crystal, symmetry, system, functional, remark, result
ZrTiAs2, P-3m1, "(11-20) surface, 3.7 Å film", HSE06, -, density of states within about 0.2 eV of the Fermi level 0.372 states/eV per atom
tetragonal ScFeC₂, P4/nmm, "(100) face, 6.6-Å-thick slab", PBEsol+SOC, -, "density of states within about 0.2 eV of the Fermi level 0.627 states/eV per atom; largest spin moment on one atom 2.490 μB; largest orbital moment on one atom, in size 0.076 μB"
trigonal Rh₂In₂Sn, P3̄m1, "(101̄0) face, 7.7-Å-thick slab", HISS+SOC, -, density of states within about 0.2 eV of the Fermi level 0.386 states/eV per atom
cubic TiW₃, Fm3̄m, "(110) face, 4.4-Å-thick slab", HSE06, -, density of states within about 0.2 eV of the Fermi level 0.891 states/eV per atom
tetragonal Ag₉Cu, P4/m, "(101) face, 6.8-Å-thick slab", HSE12, "doubtful: the k-mesh, or the interpolation on it, may be too coarse", density of states within about 0.2 eV of the Fermi level 0.213 states/eV per atom
trigonal Ti₆Pb₂O, P3̄m1, "(101̄0) face, 10.3-Å-thick slab", HSE06, -, density of states within about 0.2 eV of the Fermi level 0.657 states/eV per atom
tetragonal TiTaCu, P4/nmm, "(100) face, 6.4-Å-thick slab", optB88-vdW, -, density of states within about 0.2 eV of the Fermi level 1.071 states/eV per atom
cubic AuIn₂, Fm3̄m, "(311) face, 9.9-Å-thick slab", MGGAC, -, density of states within about 0.2 eV of the Fermi level 0.437 states/eV per atom